Simulation summary

[r2SCAN] AlGe in F-43m: calculated electronic band gap = 0.00 eV
[r2SCAN+D4] ordered LaSe1.75S0.25 in P1: D_calc = 6.15 g/cm³, decomposition energy ΔEd (compound minus competing phases) = 4 meV per atom
[r2SCAN] Ba2NbO4 in I4/mmm: calculated electronic band gap = 0.00 eV
[r2SCAN] SrB4Se7 in Pmn2_1, (011)-oriented surface (remark: may be polar): surface energy γ = 0.46 J/m2
[r2SCAN] RhSbSe in P2_13: calculated direct gap Eg^dir = 1.21 eV
[r2SCAN] Pt3Bi2Se2 in I2_13: formation enthalpy = -0.34 eV per atom
[HSE06] MgCd2Te3 in Cc: calculated direct gap Eg^dir = 2.07 eV, calculated Eg (with SOC) = 1.78 eV, D_calc = 5.02 g/cm³, decomposition energy ΔEd (compound minus competing phases) = 3 meV per atom
[r2SCAN+rVV10] Ag4SnTe5 in I-4: formation enthalpy = -0.05 eV per atom
[r2SCAN+rVV10] BiSbO4 in Pnna: D_calc = 8.22 g/cm³, decomposition energy ΔEd (compound minus competing phases) = 7 meV per atom, E_coh = 4.37 eV per atom
[r2SCAN] CsUSbO6 in Imma: magnetic moment = 0.00 μB/atom
[r2SCAN+rVV10] ScHf3S6 in C2/m: K0 = 80 GPa
[RPBE] MgCuZn in Imma: E_ads(H) from RPBE = -0.078 eV, E_ads of CO (RPBE) = -0.70 eV, E_ads(H) − E_ads(CO) (RPBE) = 0.62 eV